DFT results

## La₆In₂NO (space group Fm3̄m), neutral vacancy on the lanthanum sublattice, 40-atom simulation cell
PBEsol results
density of states N(E) averaged over approximately EF ± 0.4 eV: 0.647 states/eV per atom

## NbMoPt₂Al₄ (space group Pmm2), neutral vacancy on the platinum sublattice (next to 6 Al, 4 Nb and 2 Pt), 32-atom simulation cell
PBEsol results
density of states N(E) averaged over approximately EF ± 0.4 eV: 0.571 states/eV per atom

## BaAgSbSe₃ (space group P2₁/m)
HSE06 results
ΔEf: -0.91 eV atom⁻¹

## La₂Sn₂O₇ pyrochlore, sodium at the tin position, 1 out of 8
PBEsol results
total spin moment ms of the cell: 3 Bohr magnetons
maximum spin magnetic moment on a single atom: 0.319 Bohr magnetons

## Hf₃Au₅ (space group P4/mmm), neutral vacancy on the gold sublattice (site 3 of 3), 32-atom cell, Au-rich growth conditions
AM05 results
remark: doubtful: it includes the strain energy of another functional's geometry
E_f: 1.94 eV

## PtNi₇Ge₅Si₃ (space group Pm), iron at the nickel position (site 2 of 7), 1 out of 14
vdW-DF2 results
remark: doubtful: it includes the strain energy of another functional's geometry
substitution energy E_sub: 0.54 eV

## Ni₅Si, (010)-cut slab, ca. 11 Å thick, outermost nickel exchanged for cobalt
HSE06 results
remark: doubtful
WF: 4.05 eV

## Ba₅Mg₄Au₄ (space group P1̄)
r²SCAN results
density of states N(E) averaged over approximately EF ± 0.4 eV: 0.711 states/eV per atom

## Ca₂Au₃Bi (space group P6/mmm), zirconium at the calcium position (next to 12 Au and 2 Ca), 1 out of 12
r²SCAN results
a-axis lattice constant: 9.632 Å
cell parameter along the c axis: 3.566 Å
mean dopant–neighbour distance over the 14 closest atoms: 3.174 Å
change in cell volume per atom: -1.077 %

## BaAl₂Ge₂ (space group I4/mmm), silicon at the germanium position, 1 out of 10
AM05 results
remark: doubtful: it includes the strain energy of another functional's geometry
substitution energy E_sub: 0.21 eV

## beta1-Cu₃Al, silver at the aluminum position, 1 out of 8
PBEsol results
density of states N(E) averaged over approximately EF ± 0.4 eV: 0.271 states/eV per atom

## FeCo₂Ni₂ (space group I4mm)
PET-OMat-S (machine-learned potential) results
elastic constant C44: 118.5 GPa
polycrystalline Poisson's ratio ν (Hill average): 0.282
longitudinal acoustic velocity (polycrystalline average): 5.641 km/s
polycrystalline shear wave velocity: 3.107 km/s
θD from elastic constants: 464.2 K

## Co₃Ag (space group P6̄m2)
PBEsol results
density of states N(E) averaged over approximately EF ± 0.2 eV: 0.985 states/eV per atom
average Fermi velocity: 2.792 10⁵ m/s
spin polarization ratio near the Fermi energy: -66.12 %
GH: 64.29 GPa
isotropic Young's modulus in the Voigt–Reuss–Hill (VRH) scheme: 173.4 GPa
elastic constant C11: 302.4 GPa

## PtNi₂Cu₃Al₆ (space group I4mm), indium at the aluminum position (next to 6 Al, 2 Cu, 4 Ni and 2 Pt), 16.7% In doping
LDA results
density of states N(E) averaged over approximately EF ± 0.4 eV: 0.279 states/eV per atom

## Hf₂Ta₃, (001)-cut slab, thickness ≈ 9 Å, indexed as {433} in the underlying cubic cell, Ti substituted for the outermost Hf
vdW-DF2 results
density of states N(E) averaged over approximately EF ± 0.2 eV: 1.326 states/eV per atom

## Nb₄SnAuC₂ (space group C2/m)
optPBE-vdW results
remark: doubtful: it includes the strain energy of another functional's geometry
ΔEf: -0.52 eV atom⁻¹